Computed values

crystal	space group	case	functional	remark	surface energy per unit area [J/m2]
MgAl2	I41/amd	(001) surface, ending in MgAl over 2 Al	r2SCAN	-	0.79
Al2Ca3P4	C2/c, #15	(10-1) surface plane, top layer Al, then CaP	r2SCAN	-	0.65
NaEu(C2O4)(SO3)·3H2O	P-1, #2	(01-1) surface plane, top layer half a layer of H, then H	r2SCAN+rVV10	-	0.44
Sn2PdLa	Cmcm, #63	(131) surface plane, top layer Pd, then Sn	r2SCAN	-	0.77
LaSc3B4O12	C2/c, #15	(11-1) surface plane, top layer O, then 2 O	r2SCAN	-	0.88
Ta5Sb4	I4/m	(310) surface, ending in Sb (out of TaSb) over Ta, Sb, Ta (out of TaSb) and Ta	r2SCAN	-	1.04
D019 MoCo3	P63/mmc	(10-11) surface, ending in MoCo over 2 Co	r2SCAN	-	3.03
Al2Zn3Y3	Cmcm, #63	(100) surface plane, top layer Al2Zn3Y3, then Al2Zn3Y3	r2SCAN	-	1.34
NiNb4P	P4/mcc, #124	(100) surface plane, top layer half a layer of P, then Nb	r2SCAN	-	2.36
rhombohedral GeTe	-	(11-20) surface plane, top layer GeTe, then GeTe	r2SCAN+rVV10	-	0.49
MgSr2H6	P-3m1, #164	(01-11) surface plane, top layer 2 H, then H	r2SCAN	-	0.53
Ba4ZrN4	P-1	(011) surface, ending in Ba over Ba and N	r2SCAN	The ionisation energy lies outside the usual range, so it may be wrong	0.54
TbCsP4O12	P2_1, #4	(10-1) surface plane, top layer half a layer of O, then 2 O, half a layer of O and TbP	r2SCAN	-	0.56
TiCrIn2F8	P-1, #2	(010) surface plane, top layer half a layer of In, then 2 F	r2SCAN+U+rVV10	-	0.28
Mn2Sr3O8	R-3m, #166	(01-12) surface plane, top layer O, then Sr, O and Mn	r2SCAN+U	-	0.77
ScDySb	P4/nmm, #129	(101) surface plane, top layer Sb, then Sc	r2SCAN+rVV10	-	1.48
CdMg2TeSe2	Cmc2_1, #36	(310) surface plane, top layer MgCdTeSe, then MgSe	r2SCAN+rVV10	-	0.48
La2GeS	I41/amd	(101) surface, ending in LaS over LaGe	r2SCAN+rVV10	-	1.04
Cs2ZnBr4	Pnma	(001) surface, ending in Cs over 2 Br	r2SCAN+rVV10	-	0.16
CdLu2S4	Fd-3m, #227	(110) surface plane, top layer half a layer of Lu, then S	r2SCAN	-	1.04
AlBiS2	C2/c, #15	(100) surface plane, top layer half a layer of Bi, then S	r2SCAN	-	0.52
MgBaH4	Cmcm, #63	(010) surface plane, top layer 2 H, then Ba	r2SCAN	-	0.30
Sc3AgAl3Si2	P-62m	(10-10) surface, ending in Sc over Si	r2SCAN	-	1.33
Dy2O3	P-3m1, #164	(10-11) surface plane, top layer half a layer of O, then Dy	r2SCAN	-	1.32